Computed values

1. cubic calcium difluoride, Mg_Ca: DFT (r2SCAN) (remark: this charge state isn't settled) shortest Mg–F bond length, q = +1 2.05 Å, Mg off-site displacement, q = +1 0.31 Å